Q: What does r²SCAN + SOC give for VHO (F-43m)?
A: The spin magnetization is 0.94 T.

Task: estimate the r²SCAN + SOC result for cubic IrNi3 (Pm-3m, No. 221).
Answer: spin magnetization 0.82 T

Task: estimate the r²SCAN + SOC result for MgTaMoO6 (P42nm).
Answer: spin magnetization 0.12 T

Q: What does r²SCAN + SOC give for cubic PdV6As (Pm-3, No. 200)?
A: The spin magnetization is 0.31 T.

Task: estimate the r²SCAN + SOC result for cubic Ti2AgS4 (Fd-3m, No. 227).
Answer: spin magnetization 0.08 T

Q: What does r²SCAN + SOC give for cubic Fe5Y3O12 (Ia-3d, No. 230)?
A: The spin magnetization is 0.24 T.
When it is measured, the saturation magnetisation is 0.174 T (garnet).

Task: estimate the r²SCAN + SOC result for MnFeIrGa (F-43m).
Answer: spin magnetization 1.47 T

Q: What does r²SCAN + SOC give for monoclinic Ni4Co3Fe2 (C2/m, No. 12)?
A: The spin magnetization is 1.65 T.

Q: What does r²SCAN + SOC give for cubic GaCuPdMn (F-43m, No. 216)?
A: The spin magnetization is 0.88 T.

Q: What does r²SCAN + SOC give for cubic SnVNb6 (Pm-3, No. 200)?
A: The spin magnetization is 0.06 T.

Task: estimate the r²SCAN + SOC result for trigonal GaNi3Fe2 (P-3m1, No. 164).
Answer: spin magnetization 1.25 T

Q: What does r²SCAN + SOC give for cubic IrNi4Hf (F-43m, No. 216)?
A: The spin magnetization is 0.26 T.

Q: What does r²SCAN + SOC give for Nb6CoAl (Pm-3)?
A: The spin magnetization is 0.08 T.

Task: estimate the r²SCAN + SOC result for rhombohedral Co3Y2Ge (R-3m, No. 166).
Answer: spin magnetization 0.44 T

Q: What does r²SCAN + SOC give for tetragonal Al4Ni15Mn (P4/mmm, No. 123)?
A: The spin magnetization is 0.48 T.

Q: What does r²SCAN + SOC give for cubic Cr4InAgSe8 (F-43m, No. 216)?
A: The spin magnetization is 0.45 T.

Task: estimate the r²SCAN + SOC result for cubic Co4MnHf (F-43m, No. 216).
Answer: spin magnetization 1.44 T

Q: What does r²SCAN + SOC give for tetragonal NiKRb2F6 (I4/mmm, No. 139)?
A: The spin magnetization is 0.07 T.

Task: estimate the r²SCAN + SOC result for rhombohedral Ga2Fe7Y3 (R-3m, No. 166).
Answer: spin magnetization 0.82 T

Task: estimate the r²SCAN + SOC result for Ti4Mn3Ru (P4/mmm).
Answer: spin magnetization 0.27 T

Q: What does r²SCAN + SOC give for Ag3Mn3VS8 (R-3m)?
A: The spin magnetization is 0.55 T.

Q: What does r²SCAN + SOC give for tetragonal Fe3Mo (P4/mmm, No. 123)?
A: The spin magnetization is 1.60 T.

Task: estimate the r²SCAN + SOC result for cubic RuVTa2 (Fm-3m, No. 225).
Answer: spin magnetization 0.15 T

Q: What does r²SCAN + SOC give for orthorhombic PdNi2Fe3 (Cmmm, No. 65)?
A: The spin magnetization is 1.69 T.

Q: What does r²SCAN + SOC give for Co5Cu (Amm2)?
A: The spin magnetization is 1.62 T.

Task: estimate the r²SCAN + SOC result for cubic PdNi4Ta (F-43m, No. 216).
Answer: spin magnetization 0.12 T

Q: What does r²SCAN + SOC give for FeCo7 (Im-3m)?
A: The spin magnetization is 2.14 T.

Task: estimate the r²SCAN + SOC result for tetragonal Al3Mn2V (P4mm, No. 99).
Answer: spin magnetization 0.33 T

Task: estimate the r²SCAN + SOC result for L12-ordered Pt3Co.
Answer: spin magnetization 0.59 T
Experimentally, it has a saturation magnetisation of 0.377 T.